Calculated properties

HSE gives ZnWO4 in P2/c (-2% biaxial strain in the (010) plane) a calculated band gap of 4.4 eV. HSE gives intermetallic NbCu<sub>3</sub>Al in Cmcm (uniaxial strain ∥ [001]: -1.5%) a density of states within about 0.2 eV of the Fermi level of 0.364 states/eV per atom. rMS-RPBEl gives intermetallic TmMg<sub>3</sub> in Pm-3m (remark: doubtful: the run may have ended in a false, metastable or unconverged electronic or spin state) a density of states within about 0.2 eV of the Fermi level of 4.979 states/eV per atom, a mean Fermi velocity of 0.904 10⁵ m/s, a spin polarisation near the Fermi level of -85.73 % and a largest spin moment on one atom of 1.253 μB. rev-vdW-DF2 gives Mo3VS8 in P-6m2 (+1.5% biaxial strain in the (0001) plane, other dimensions held) a mean distance to the nearest neighbour of 2.407 Å, a shortest distance from S to its first shell of neighbours of 2.367 Å and a longest distance from S to its first shell of neighbours of 2.420 Å. r²SCAN gives NpPd2Si2 in I4/mmm (+3.6% biaxial strain in the (110) plane) (remark: not the ground state; doubtful: the result may have an error that comes from the set-up or the analysis) a largest spin moment on one atom of 3.670 μB. rVV10 gives Sb4TeSe3Cl4 in P3m1 (on the lattice of Sb4TeSe3Br4) a calculated band gap of 0.9 eV. r²SCAN gives the nickel germanide Ni<sub>5</sub>Ge in Cmmm a magnetic moment of 0.3 μB per atom. GGA-PBEsol predicts that intermetallic Zr<sub>2</sub>Ta<sub>3</sub>Cr in R-3m has a density of states within about 0.2 eV of the Fermi level of 1.534 states/eV per atom.